Simulation summary

When Sb$_2$SeS$_2$ [P2$_1$/m] is calculated with r2SCAN+rVV10, the magnetic moment per atom is 0.0 μB/atom.
We ran HSEsol on Ba$_8$O(O$_2$)$_7$ [I4mm] and found that its magnetic moment per atom is 0.0 μB/atom.
When CsRh$_2$Sb$_2$ [I4/mmm] is calculated with r2SCAN+rVV10, the magnetic moment per atom is 0.0 μB/atom.
We ran r2SCAN meta-GGA on Ca9In10Si12O48 [F222] and found that its magnetic moment per atom is 0.0 μB/atom.
We ran r2SCAN meta-GGA on MnGaN$_2$ [Pna2$_1$] and found that its magnetic moment per atom is 0.0 μB/atom.
We ran HSEsol on RbKNaTlF$_6$ [P2$_1$] and found that its magnetic moment per atom is 0.0 μB/atom.
We ran HSEsol on KSH [P21/m] and found that its magnetic moment per atom is 0.0 μB/atom.
When dinickel boride [Cmce] is calculated with r2SCAN meta-GGA, the magnetic moment per atom is 0.0 μB/atom.
We ran r2SCAN meta-GGA on Ti$_2$Rh$_5$B$_5$ [P3m1] and found that its magnetic moment per atom is 0.0 μB/atom.
When LiAlSnSiN$_4$ [Pc] is calculated with r2SCAN meta-GGA, the magnetic moment per atom is 0.0 μB/atom.
We ran r2SCAN meta-GGA on CsK$_3$Lu$_4$Hf$_4$O$_{16}$ [P$\bar{1}$] and found that its magnetic moment per atom is 0.0 μB/atom.
We ran r2SCAN+rVV10 on Na$_3$ScCl$_6$ [P2$_1$/c] and found that its magnetic moment per atom is 0.0 μB/atom.
When PbCu$_6$MnW$_8$O$_{32}$ [C2] is calculated with r2SCAN+U (remark: the magnetic order is undecided), the magnetic moment per atom is 0.0 μB/atom.
We ran r2SCAN meta-GGA on Sr$_3$AsI$_3$ [I4$_1$32] and found that its magnetic moment per atom is 0.0 μB/atom.
When Pt$_4$BeGe$_2$Si [P2$_1$] is calculated with DFT (PBEsol), the magnetic moment per atom is 0.0 μB/atom.
When NaLiIn$_2$Te$_4$ [R$\bar{3}$m] is calculated with r2SCAN+rVV10, the magnetic moment per atom is 0.0 μB/atom.
When Ga$_{19}$Sn$_5$IrO$_{40}$ [Cm] is calculated with r2SCANh, the magnetic moment per atom is 0.0 μB/atom.
We ran HSE06 hybrid DFT on Cu$_2$SiTe$_3$ [Imm2] and found that its magnetic moment per atom is 0.0 μB/atom.
We ran r2SCAN meta-GGA on ReIr$_7$ [Fm$\bar{3}$m] and found that its magnetic moment per atom is 0.0 μB/atom.
When Co$_6$AlGe [P4/mmm] is calculated with r2SCAN meta-GGA, the magnetic moment per atom is 1.1 μB/atom.
We ran r2SCAN meta-GGA on LaAgBi$_{10}$Ta$_4$O$_{28}$ [P1] and found that its magnetic moment per atom is 0.0 μB/atom.
When TiReN$_3$ [Cmcm] is calculated with r2SCAN meta-GGA, the magnetic moment per atom is 0.0 μB/atom.
When Cs$_3$WAsSe$_3$ [Pnma] is calculated with r2SCAN meta-GGA, the magnetic moment per atom is 0.0 μB/atom.
When TlCu$_6$Cd$_6$Al$_5$S$_{18}$ [Cm] is calculated with r2SCANh, the magnetic moment per atom is 0.0 μB/atom.
We ran r2SCAN+D4 on SbTe$_2$ [R$\bar{3}$m] and found that its magnetic moment per atom is 0.0 μB/atom.
We ran r2SCAN+rVV10 on Sc$_3$Zr$_7$Pt$_7$Au$_3$Pb$_7$Sn$_3$ [R3m] and found that its magnetic moment per atom is 0.0 μB/atom.
When BeRh$_2$O$_4$ [Fd$\bar{3}$m] is calculated with HSE06 hybrid DFT, the magnetic moment per atom is 0.0 μB/atom.
We ran r2SCAN+rVV10 on (COS)(CO$_2$)$_5$ [Pc] and found that its magnetic moment per atom is 0.0 μB/atom.
We ran HSE06 hybrid DFT on Ac2O3 [P42/nmc] and found that its magnetic moment per atom is 0.0 μB/atom.
When Sr$_3$TiN$_3$H [Cmcm] is calculated with r2SCAN+rVV10, the magnetic moment per atom is 0.0 μB/atom.
When Rb$_2$Sr$_2$GeNb$_2$O$_{10}$ [P4/mmm] is calculated with r2SCAN meta-GGA, the magnetic moment per atom is 0.0 μB/atom.
When Ba$_2$SbF [R$\bar{3}$m] is calculated with r2SCAN+rVV10, the magnetic moment per atom is 0.0 μB/atom.